Simulation summary

Task: estimate the DFT-LDA result for gamma-Si₃N₄.
Answer: computed VBM–CBM gap 3.20 eV
Experimentally, it has a band gap of 4.8 eV (c (cubic)).